First-principles data

LDA predicts that RuCo2NiAl4 [C2, #5] has a density of states within about 0.4 eV of the Fermi level of 0.417 states/eV per atom and a largest spin moment on one atom of 0.000 μB.

r²SCAN+rVV10 predicts that Sb substituting for Bi in MnBiSe2I [C2/m, #12] (1-in-6 replacement) (remark: not the ground state) has a theoretical widest gap near the Fermi level of 1.175 eV and a theoretical gap between filled and empty levels of 1.175 eV.

HSE06 gives a neutral vacant In site in Y10In3Sn3 [P-62m, #189] (32-atom simulation cell, with respect to the elemental phases) (remark: doubtful: it includes the strain energy of another functional's geometry) a formation energy of 2.59 eV.

mBEEF gives the (101) surface plane of PtTe [P4_2/mmc, #131] (6.8 Å thick film) (remark: doubtful: it includes the strain energy of another functional's geometry) a surface energy of 0.51 J/m2.

MACE-MPA-0 (machine-learned potential) gives HfZr2O [C2] a formation energy of -1.43 eV/atom.

PET-MAD-S 1.6 (machine-learned potential) gives AgAl6 [R-3m] a bulk modulus of 89 GPa.

r²SCAN+D3(BJ)-ATM gives a neutral vacant Cs site in Cs2MoBr6 [Fm-3m, #225] (36 atoms/cell) a density of states within about 0.4 eV of the Fermi level of 0.363 states/eV per atom, a spin polarisation near the Fermi level of 99.46 %, a net spin moment of the cell of 7 μB and a largest spin moment on one atom of 1.454 μB.

r2SCAN gives the (110) surface plane of Fr2Ni3Te4 [Fmmm, #69] (5.7 Å thick film) a surface energy of 0.49 J/m2.

HSE06 predicts that the (11-20) surface plane of V3Cr4 [R3m, #160] (8.1 Å thick film) has a theoretical band gap of 0.00 eV.

GAM gives the (10-10) surface plane of Sc3RuPt2 [P-3m1, #164] (7.9 Å thick film) (remark: doubtful: it includes the strain energy of another functional's geometry) a surface energy of 1.69 J/m2.

r²SCAN+SOC gives Ge substituting for C (next to 2 Ta and 4 Ti) in TaTi3C4 [Pm-3m, #221] (1-in-16 replacement) (remark: doubtful) a substitution energy of 4.27 eV.

PBEsol+DMFT gives CaCo2B2N [I4/mmm, #139] a largest lasting moment of a d shell in the paramagnet of 0.300 μB, a largest instantaneous moment of a d shell of 1.435 μB and a mass enhancement of the quasiparticles of 1.569.